Compound  Symmetry  Case  Theory  Result
ZrNb3C4  R-3m, #166  phosphorus atom occupying a carbon lattice site (P_C) (next to 3 Nb and 3 Zr), 25% P  DFT (PBEsol)  DOS near E_F (about ±0.4 eV) 0.408 states/eV per atom
Al3GaTe2Se2  -  sheet  PET-OMAD-S (machine-learned potential)  mixing enthalpy ΔH_mix with respect to Al2TeSe and Ga2TeSe in the same 2D structure 9.487 meV atom⁻¹